Computed values

GGA-PBEsol predicts that ZB AlN containing 25% strontium and 25% tin (cation basis) (stress-free, Al$_{24}$Sr$_{12}$Sn$_{12}$N$_{48}$ SQS supercell, one configuration) (remark: not checked against measurements) has a lattice constant a of 4.791 Å.
HSE06 gives polar orthorhombic (Pca21) Hf0.5Zr0.5O2 with Y on 12.5% of the cation sites and F on 6.25% of the anion sites (stress-free, one quasi-random Hf14Zr14Y4O60F4 cell) (remark: not checked against measurements) a lattice constant a of 5.294 Å, a lattice constant b of 5.087 Å and a lattice constant c of 5.124 Å.
GGA-PBEsol predicts that wurtzite GaN co-doped with Be (4.17% of cation sites) and Si (4.17% of cation sites) (stress-free, Ga$_{44}$Be$_2$Si$_2$N$_{48}$ SQS supercell, one configuration) (remark: not checked against measurements) has a lattice constant a of 3.158 Å and a lattice constant c of 5.146 Å.
GGA-PBEsol gives Ga/Sb co-substituted anatase TiO$_2$ with 1 Ga and 1 Sb on the Ti sublattice per 16 f.u. (lowest-energy config. found, stress = 0, SG Pm, ideal anatase axes a ≤ b) (remark: not checked against measurements) a lattice constant a of 3.775 Å, a lattice constant b of 3.787 Å, a lattice constant c of 9.615 Å and a volume per formula unit of 34.36 Å³.